Task: estimate the HISS result for V_Mo near the a-HfO2/1L-MoS2 interface (3.0 Å into the monolayer MoS2 from interface 1, at a site bonded to 6 S, Fermi level at the VBM of monolayer MoS2, against bcc Mo) (remark: one site in one model; includes a wider rearrangement of the stack; the carrier is trapped on other atoms nearby; not converged with the cell's size; a hybrid's energy for a metal is a doubtful reference; not checked against measurements).
Answer: formation energy (charge +3) 4.13 eV, formation energy (charge +1) 5.71 eV and formation energy (charge 0) 7.00 eV

Q: What does PBEsol on HSE06 geometries give for the Ta_Hf-Al_Hf complex in ordered Hf0.5Zr0.5O2 in No. 7 (polar orthorhombic phase, Hf and Zr in alternate (001) planes, charge -1, spin 1/2, about C1 symmetry, nucleus: Ta with 7 O at 1.97 to 2.34 Å, part of the defect and with the most spin) (remark: transition-metal guests' couplings missed their lab check; much of the isotropic part may be the PAW potential's error; the PAW potential made test molecules' isotropic parts too large; the orbital term is left out, and may be large; the isotropic part lacks core polarization)?
A: The isotropic ¹⁸¹Ta hyperfine coupling a is -241 MHz.

Task: estimate the HSE06 on r²SCAN geometries result for AlAs (F-43m) with Se on 1.56% of the As sites (3.4×10²⁰ cm⁻³) (periodic array of neutral dopants, at the undoped r2SCAN lattice, no spin-orbit coupling) (remark: not checked against measurements).
Answer: number of free electrons per dopant 1 and calculated band gap of the undoped host 2.086 eV

Q: What does r2SCAN meta-GGA give for BAs (F-43m) with O on 6.25% of the As sites (2.3×10²¹ cm⁻³) (periodic array of neutral dopants, at the undoped r2SCAN lattice, site symmetry mm2, no spin-orbit coupling) (remark: not checked against measurements; the valence band edge is ill-defined)?
A: The shift on doping of the lowest level into which the valence band edge splits (majority spin) is -0.406 eV, the spectral weight of the lowest level into which the valence band edge splits (majority spin) is 27 %, the shift on doping of the second-lowest level into which the valence band edge splits (majority spin) is -0.355 eV, the spectral weight of the second-lowest level into which the valence band edge splits (majority spin) is 14 %, the shift on doping of the third-lowest level into which the valence band edge splits (majority spin) is 0.158 eV and the spectral weight of the third-lowest level into which the valence band edge splits (majority spin) is 24 %.

Task: estimate the PW6B95-D3(BJ)//ωB97X-D3(BJ) result for the Rh(CO)4 + NH3 abstraction channel of the gas-phase RhH(CO)4 + NH2 reaction (remark: the same calculation in ωB97M-V missed its lab check on activation energies).
Answer: activation enthalpy at 298 K (from separated reactants, doublet path) -4.7 kJ/mol

Q: What does rev-vdW-DF2 give for HI* → H* + I* on C6H6-precovered Mo(110) (1.7 C6H6/nm²) (A = 1.75 nm²)?
A: The I-H distance in the transition state (breaking bond) is 1.85 Å, the magnitude of the transition state's imaginary frequency (rigid slab) is 321 cm-1, the net Bader charge on the adsorbate in the transition state is -0.30 e and the zero-point correction to the forward barrier is -0.03 eV.

Task: estimate the r²SCAN+rVV10 result for the band of the O-H stretch of weakly hydrogen-bonded OH bonded to Si and Sn (one mode per cell) at the reacting site after the step Sn-O-H* + HfCl4 → Sn-O-HfCl3* + HCl (earlier: SnCl4 binds at O-H and loses Cl as HCl, then H2O replaces the grafted group's Cl with OH, releasing HCl (three times)) on α-cristobalite SiO2(101) slab bearing 4.9 single silanols (≡Si-OH) per square nanometer of surface (simulation cell of 1.6 nm²) (remark: the product may have lower forms).
Answer: mean length of the stretching bonds 0.981 Å, Cartesian force constant between the bond's two atoms (along the bond) 42.1 eV/Å² and hydrogen-bond length from H to O 2.21 Å

Q: What does DD-PBE0 on HSE06 geometries give for the V_O-Al_Si complex in zircon-type HfSiO4 (charge 0, spin 1/2, about Cs symmetry, nucleus: Hf with 8 O at 2.11 to 2.28 Å, 3.63 Å from the atom with the most spin)?
A: The net spin on the atom (in its Voronoi cell) is 0.007 electrons.

Q: What does DFT-LDA give for P42/nmc tetragonal Hf0.5Zr0.5O2 containing 3.12% strontium and 6.25% tantalum on the metal sites (zero stress, one Zr15Hf14Ta2SrO64 special quasirandom structure (SQS)) (remark: the same calculation in r2SCAN+rVV10 missed its lab check; the tetragonal cell is distorted, and is tetragonal only on average)?
A: The mean static permittivity (at fixed strain) is 36.2, the lowest principal static permittivity (at fixed strain) is 24.6, the middle principal static permittivity (at fixed strain) is 35.4 and the highest principal static permittivity (at fixed strain) is 48.6.

Q: What does PBE0-D3(BJ)//ωB97X-D3(BJ) give for gaseous Ge(hmds)2 (name: bis(bis(trimethylsilyl)amido)germanium) (remark: not checked against measurements)?
A: The vertical ionization energy is 7.44 eV, the adiabatic ionization energy is 6.92 eV, the vertical electron affinity is 0.25 eV, the adiabatic electron affinity is 0.86 eV and the anion vertical detachment energy is 1.34 eV.

Q: What does LAK on r²SCAN geometries give for a Ga atom (neighbours O at 1.79, 1.85 and 1.96 Å; nearest metal Zn at 2.88 Å; 1.83 Å from the defect) with the most spin in its sphere at an O vacancy with one H 3.8 Å away (charge 0; as H on metal; the missing O was bonded to 2 In and 1 Zn; the metals nearest to the vacant site are Zn at 1.6 Å, Ga at 1.8 Å, Zn at 2.2 Å, Zn at 3.1 Å and In at 3.1 Å) in amorphous In-Ga-Zn oxide (In:Ga:Zn = 2:1:2) (remark: not checked against measurements; a learned potential made the glass; the isotropic part lacks core polarization; this form is never the stable one in HSE06)?
A: The isotropic ⁶⁹Ga hyperfine coupling is 1506 MHz, the principal ⁶⁹Ga hyperfine value (smallest in size) is 1438 MHz, the principal ⁶⁹Ga hyperfine value (middle in size) is 1444 MHz and the principal ⁶⁹Ga hyperfine value (largest in size) is 1637 MHz.

Q: What does PBEsol ΔSCF on r²SCAN+rVV10 geometries give for a surface Hf atom (bonded to 6 O, and to Cl of the adsorbate; 2.4 Å below the adsorbate-free surface's top heavy atom) beside reacted HCl (split into Cl (on Hf) and H (on O)) on hydroxyl-terminated monoclinic HfO2 (-111) (terminal OH: 2.3 nm⁻², bridging OH: 2.3 nm⁻², H2O: 2.3 nm⁻²) (coverage = 0.76/nm2) (remark: its lab check passed, but had no case like this; other products may be lower; less sure for a transition metal in a compound)?
A: The core-level Hf 4f7/2 binding-energy shift (relative to the substrate's own line) is 0.22 eV.

Q: What does ωB97M-V//ωB97X-D3(BJ) give for the gas-phase dissociative ionization e⁻ + Cu(acac)(C2Me2) → Cu(acac)⁺ + MeC≡CMe + 2 e⁻ (C2Me2: 2-butyne, acac: acetylacetonato) (remark: not checked against measurements; the double hybrid and the other functionals disagree)?
A: The thermochemical threshold energy at 0 K is 9.27 eV.

Q: What does r²SCAN on HSE06 geometries give for Re_C in diamond (C) (charge 0, spin 1/2, about D2d symmetry, nucleus: Re with 12 C at 1.85 to 2.60 Å, part of the defect and with the most spin) (remark: transition-metal guests' couplings missed their lab check; the orbital term is left out, and may be large)?
A: The axial ¹⁸⁷Re hyperfine coupling b (A∥ = a + 2b) is 174 MHz.

Q: What does PBEsol on r²SCAN geometries give for tin interstitial in amorphous W39Si23N38 (starting positions at the largest voids, after relaxation, mean over sites) (remark: the same calculation in r2SCAN missed its lab check; a learned potential made the glass; other atoms move most in some hops; the glass settled further at some sites; single hops understate the barrier to diffusion)?
A: The barrier of the easiest single hop is 2.43 eV.

Task: estimate the DFT (PBEsol) result for the band of the C-C stretch of CH bonded to two C and Ir (mixed with the bend of CH bonded to two C and Ir; the 2nd highest in wavenumber of 3 such; one mode per cell) at the reacting site after the step RuCp2 → Ru(C5H5)* + C5H5* on bare Ir(111) surface (simulation cell of 1.0 nm²) (remark: such values missed their lab check in r2SCAN+rVV10; the product may have lower forms).
Answer: harmonic wavenumber 1249 cm-1

Q: What does RPBE ΔSCF on r²SCAN+rVV10 geometries give for an O atom (in CH3O; bonded to C, and to 3 Ta of the surface) of reacted MeOH (split into CH3O (on Ta) and H (on Ta)) on bare θ-TaN(0001), ending in Ta (coverage = 1.12/nm2) (remark: not checked against measurements; the surface is metastable, as it has a lower form; other products may be lower)?
A: The core-level O 1s binding-energy shift (relative to O bonded to H and C in gaseous MeOH, after adding the adsorbate-free surface's work function) is -1.47 eV.

Task: estimate the HSE06-D3(BJ) result for the band of the bend of NH bonded to two Si (the higher in wavenumber of 2 such; 2 modes per cell) at the reacting site before the step O-H* + HfCl4 → O-HfCl3* + HCl on β-Si3N4(0001) with 6.0 OH and 6.0 NH per nm² (1.5 nm² cell) (remark: not checked against measurements).
Answer: infrared intensity (per cell, field normal to the surface) 34 km/mol

Q: What does r²SCAN+rVV10 on rev-vdW-DF2 geometries give for an ordered monolayer of the carboxylic acid C9H18O2 (R-COOH → RCOO* + ½ H2, R = octyl) on bare Ti(0001) (3.85 molecules per nm², 2 per cell) (remark: not checked against measurements; r2SCAN+rVV10's magnetism here may be an artefact; a carboxylate has bent over, and binds through its carbon too; without spin, though the layer may be magnetic)?
A: The reaction energy per molecule (from the uncoated surface and the gas, negative if favourable) is -5.98 eV.

Task: estimate the ωB97M-V//ωB97X-D3(BJ) result for the gas-phase dissociative ionization e⁻ + MgCp(vinyl) → MgCp⁺ + C2H3 + 2 e⁻ (remark: not checked against measurements).
Answer: thermochemical threshold energy at 0 K 9.63 eV

Q: What does RPBE on rescaled r²SCAN geometries give for a freestanding (100) thin film (t = 1.8 nm) of HfN in No. 225 (8-layer slab) (remark: not checked against measurements)?
A: The excess energy over the bulk crystal (0 K) is 0.101 eV/atom and the excess energy per nominal surface area (0 K) is 1.25 J/m².

Q: What does binary-encounter-Bethe (BEB) theory on G0W0 levels//ωB97X-D3(BJ) give for gaseous AlCl2(NiPr2) (name: dichloro(diisopropylamido)aluminium) (remark: not checked against measurements)?
A: The total electron-impact ionization cross section at 10 eV is 0.177 Å², the total electron-impact ionization cross section at 12 eV is 0.582 Å², the total electron-impact ionization cross section at 15 eV is 3.54 Å², the total electron-impact ionization cross section at 20 eV is 10.4 Å², the total electron-impact ionization cross section at 30 eV is 20.1 Å² and the total electron-impact ionization cross section at 50 eV is 27.7 Å².

Task: estimate the HSE06 on r²SCAN+rVV10 geometries result for a parallel-stacked MgBr2 (top)/HfSe2 (bottom) bilayer in the AbC BcA configuration (registry given bottom first, anions in caps, strained to a shared lattice constant a) (remark: not checked against measurements).
Answer: valence band maximum relative to the vacuum above (at Γ) -6.114 eV, share of the valence band maximum on layer 1 from the bottom 100 %, share of the valence band maximum on layer 2 from the bottom 0.00 %, conduction band minimum relative to the vacuum above (at M) -4.737 eV, share of the conduction band minimum on layer 1 from the bottom 100 % and share of the conduction band minimum on layer 2 from the bottom 0.00 %

Task: estimate the r2SCAN meta-GGA result for an In atom (bonded to 5 O and 1 H; to 5 O without the defect; 1.93 Å from the defect) at an O vacancy holding two H (charge 0; as two H on metals; the missing O was bonded to 3 In; nearest metals In at 1.9 Å, In at 2.3 Å, In at 2.4 Å, Zn at 3.2 Å and Zn at 3.3 Å) in a-InZnO (In:Zn = 1:1) (remark: such values missed their lab check, which had only other elements; a learned potential made the glass; includes a lasting rearrangement of the glass).
Answer: quadrupole coupling C_Q of ¹¹⁵In 218 MHz and field-gradient asymmetry η 0.74

Q: What does RPBE//rev-vdW-DF2 give for the reaction SiH3Cl* → SiH3* + Cl* on Si-terminated PtSi(011) (axes b < a < c) precovered with 3.8 CH2CHCH2 per nm² (1.58 nm² cell) (remark: not checked against measurements)?
A: The reaction energy (each species adsorbed separately) is -0.77 eV.

Q: What does HSE06 hybrid DFT give for Ga interstitial near the amorphous HfO2/amorphous InGaZn4O7 interface (6.8 Å into the amorphous InGaZn4O7 from interface 1, bonded to 5 O at charge +3) (remark: one site in one model; shallow levels aren't counted; includes a wider rearrangement of the stack; the defect moves or rebonds away from this site)?
A: The stable charge across the gap of amorphous InGaZn4O7 is 3 e.

Q: What does ωB97X-D3(BJ) give for the transition state of the gas-phase ligand exchange Ir(acac)(cod) + Al(CH3)2Cl → Ir(cod)Cl + Al(acac)(CH3)2 (singlet path, step 2 of 2; acac: acetylacetonate, cod: 1,5-cyclooctadiene)?
A: The Ir-O distance (bond that the reaction breaks) is 2.11 Å, the Ir-O Mayer bond order (bond that the reaction breaks) is 0.28, the Al-Cl distance (bond that the reaction breaks) is 2.42 Å, the Al-Cl Mayer bond order (bond that the reaction breaks) is 0.54, the Ir-Cl distance (bond that the reaction forms) is 2.37 Å and the Ir-Cl Mayer bond order (bond that the reaction forms) is 0.53.

Task: estimate the r2SCAN meta-GGA result for Rh_Ti in rutile (TiO2) (μ_tot(q = 0) = 1 μB, μ_tot(q = -1) = 0 μB) (remark: depends on the cell's size; this method missed its lab check).
Answer: transition level above valence band (0/-1) 0.72 eV and transition level below conduction band (0/-1) 1.49 eV

Q: What does HSE06 hybrid DFT give for an As vacancy near the interface of pseudomorphic Al0.25Ga0.75As on GaAs(001) (5.0 Å into the Al0.25Ga0.75As from interface 1, at a site bonded to 1 Al + 3 Ga) (remark: one site in one model; this method missed its lab check)?
A: The isotropic Al-27 hyperfine coupling of the atom with the most spin (charge state +2) is 77.7 MHz.

Q: What does HSE06 hybrid DFT give for O-deficient site (V_O) with added N close to the a-ZrO2/a-SiO2 interface (within non-crystalline ZrO2, 0.3 Å from interface no. 1) (remark: one site in one model; a lower structure may be missing; the passivant doesn't stay bonded at the defect; includes a wider rearrangement of the stack; an unsure charge correction; not checked against measurements)?
A: The binding energy (positive if bound) relative to a free N atom (Fermi level at the VBM of amorphous ZrO2) is 4.63 eV.

Q: What does r2SCAN meta-GGA give for Pd_Al in ordered In0.25Al0.75P in No. 215 (ordered alloy)?
A: The distance from the Pd atom to its nearest neighbour, P (charge +2) is 2.34 Å, the displacement of the Pd atom from the lattice site (charge +2) is 0.02 Å, the distance from the Pd atom to its nearest neighbour, P (charge +1) is 2.35 Å, the displacement of the Pd atom from the lattice site (charge +1) is 0.07 Å, the distance from the Pd atom to its nearest neighbour, P (charge 0) is 2.35 Å and the displacement of the Pd atom from the lattice site (charge 0) is 0.13 Å.

Task: estimate the r²SCAN on HSE06 geometries result for Fe on Ga's site next to interstitial Be in wurtzite GaN in P63mc (charge +2, spin 5/2, about Cs symmetry, nucleus: N with 3 Ga at 1.94 to 1.96 Å and 1 Fe at 1.96 Å, 1.96 Å from the atom with the most spin) (remark: in a test radical the isotropic part was over 25% off the all-electron value).
Answer: isotropic ¹⁴N hyperfine coupling a 6.64 MHz and axial ¹⁴N hyperfine coupling b (A∥ = a + 2b) 1.00 MHz